r2SCAN+rVV10 predicts that trigonal Sn4Se9 in No. 164 has an energy of formation of -0.27 eV per atom.
r2SCAN+rVV10 gives orthorhombic RuMo5Cs3Sb3Se3 in No. 38 a density of 5.33 g/cm³, an energy above competing phases of 109 meV/atom and a cohesive energy of 4.22 eV/atom.
r2SCAN predicts that orthorhombic LiSi2N3 in No. 60 has a net moment of 0.00 μB per atom.
r2SCAN predicts that trigonal Hf9N10H2 in No. 164 has a net moment of 0.00 μB per atom.
r2SCAN gives the (101) surface of ZrCuGe in Pnma a surface energy of 1.79 J/m².
HSE06 predicts that cubic Y2Pb2O7 in No. 227 has an energy of formation of -2.12 eV per atom.
r2SCAN gives the (10-10) surface of hexagonal AlFe3Sc2 in No. 194 a surface energy of 1.87 J/m².
r2SCAN+rVV10 gives CdIn4Sb4Se in R3m a volume of 33.5 Å³ per atom.
r2SCAN gives tetragonal Os4ZrHfSi2 in No. 123 a density of 15.10 g/cm³ and a cohesive energy of 7.22 eV/atom.
r2SCAN+U predicts that HgNi15TiSi7O32 in Cm has an energy of formation of -1.99 eV per atom.
r2SCAN+rVV10 predicts that the (10-13) surface of hexagonal AlMgB4 in No. 191 has a work function of 4.00 eV.
HSE06+D3 gives BiCuRuS4 in P21 a net moment of 0.00 μB per atom.